| crystal | space group | functional | result |
|---|---|---|---|
| Y₂CaSe₂S₂ | #10 | hybrid DFT (HSE06) | calculated least direct gap 2.35 eV; calculated band gap with spin-orbit coupling 2.33 eV |
| Mg2Cr2O7 | C2/m | hybrid DFT (HSE06) | calculated least direct gap 1.03 eV |
| GeNb₂O₆ | #160 | DFT (r2SCAN) | calculated least direct gap 2.23 eV |
| Cs2ZrTe3O12 | R-3m | hybrid DFT (HSE06) | calculated least direct gap 3.99 eV; calculated band gap with spin-orbit coupling 3.52 eV; calculated least direct gap with spin-orbit coupling 4.00 eV |